Formula	Symmetry	Case	Method	CBM effective mass [m_0]
Sn2BiNbO6	R3	sheet, 1 layer	r2SCAN+rVV10	8.33